Calculated properties

Crystal & Symmetry & Case & Method & Remark & Result \\
\hline
Y$_3$Fe$_2$In & P4/mmm & - & PET-OMat-S (machine-learned potential) & - & volume 22 Å³/atom \\
CuZnIn & F$\bar{4}$3m & cell parameters taken from PtZnIn & r²SCAN & - & mean distance to the nearest neighbour 2.673 Å; mean distance from the Cu site to its 8 nearest neighbours 2.673 Å \\
Cs$_2$WO$_4$ & I$\bar{4}$2m & - & GGA-PBEsol & - & shear modulus (Hill average) 1.75 GPa; Young's modulus (Hill average) 5.06 GPa; elastic constant C11 22.39 GPa; elastic constant C12 15.37 GPa; elastic constant C13 13.18 GPa \\
CsKWO$_2$F$_4$ & Cm & - & SCAN+rVV10 & - & energy of formation -2.7 eV/atom \\
HfIrCuAl & Imm2 & - & HSE & - & volume 15 Å³/atom \\
Sn$_3$S$_2$Se$_4$ & P3m1 & - & optB88-vdW & - & mean electron mass 0.35 m_e \\
TaSe2H & R3m & on the lattice of TaS2H & r2SCAN+D3(BJ) & without LO-TO splitting & top optical phonon 1451 cm-1 \\
BiPS$_2$I$_2$ & Pm & - & r2SCAN+D3(BJ) & - & mean distance from the S site to its first shell of neighbours 2.411 Å \\